As1 Se1 in P-3m1, No. 164 was studied in RPBE+D3 (remark: doubtful: it includes the strain energy of another functional's geometry), where its E_form equals -0.09 eV atom⁻¹. As measured, As4Se4 (monoclinic, P21/c) has a formation enthalpy of -154 kJ/mol (298.15 K).
Within PBEsol, Al1 As2 Ga2 Sb1 in Pm, No. 6 is found to have a theoretical energy gap of 0.15 eV.
the hafnium tin oxide HfSnO4 in Cmmm, No. 65 was studied in GW (G₀W₀@PBE), where its theoretical minimum direct energy gap equals 4.059 eV.
F1 Nb1 Se2 in Amm2, No. 38 (at 4 GPa) was studied in PBEsol, where its cell parameter a equals 4.032 Å, its length of lattice vector b equals 9.804 Å, its unit-cell parameter c equals 9.909 Å, its density ρ equals 4.576 g/cm³, its mean nearest-neighbour distance equals 2.229 Å and its shortest Se–neighbor distance in the first coordination shell equals 2.375 Å.
Within PW91, w-BN in P63mc, No. 186 (biaxially strained by +1.5% in the (10-10) plane, cell otherwise fixed) is found to have a theoretical energy gap of 5.20 eV. As measured, unstrained BN (hexagonal, P63/mmc) has a band gap of 6.4 eV (approximate).
Within MACE-MPA-0 (machine-learned potential), Ga3AlAs4 in I-42m (+2% uniaxial strain along [100]) is found to have a strain energy Es of 1.559 meV per atom and a longitudinal stress in uniaxial tension (+) or compression (−) of 1.048 GPa.
CuPt-ordered InGaSb2 was studied in MACE-MPA-0 (machine-learned potential), where its volume equals 33.0 A^3/atom.
Within PBE+D3(BJ), In3GaSe2S2 in P3m1 is found to have an E_form of -0.54 eV atom⁻¹.
Within PBE, In2AlP3 in P3m1 (+2% biaxial strain in the (11-20) plane, other dimensions held) is found to have a strain energy Es of 9.293 meV per atom and an average in-plane stress (tensile positive) of 2.936 GPa.
Within PBE, the iron cobalt nickel boride Fe3Co2NiB2 in P21, No. 4 is found to have a cell parameter a of 4.415 Å, a length of lattice vector b of 5.265 Å, a unit-cell parameter c of 6.614 Å and an interaxial angle β in the conventional cell of 90.40 degrees.
Within PBE, Heusler TiAlRu2 is found to have a density ρ of 8.142 g/cm³, a mean nearest-neighbour distance of 2.637 Å, a cell parameter a of 6.091 Å and a mean Al-site bond distance (CN = 8) of 2.637 Å.
Within EAM (force field), the Fe-Co-Ni compound Fe3Co2Ni in Cmmm, No. 65 ((001) plane strained biaxially by +3%) (remark: doubtful: it relaxed to a cell whose proportions differ from the given one's by over 8%) is found to have a strain energy Es of 6.833 meV per atom and an average in-plane stress (tensile positive) of 3.429 GPa.
SrSnO2 in Cmc21 was studied in r²SCAN+rVV10 (remark: doubtful: it includes the strain energy of another functional's geometry), where its E_form equals -2.20 eV atom⁻¹.
the Ru-Ni compound Ru2Ni in Cmme, No. 67 (lattice parameters set to Fe2Ni values) was studied in optB86b-vdW, where its density of states within about 0.2 eV of the Fermi energy equals 1.651 states/eV per atom.
the indium aluminum nitride In2AlN3 in P-3m1, No. 164 was studied in LDA, where its theoretical energy gap equals 1.20 eV.
the lithium lead phosphide LiPbP in P42/mmc, No. 131 was studied in r2SCAN (remark: without LO-TO splitting), where its top zone-centre optical mode equals 589 1/cm.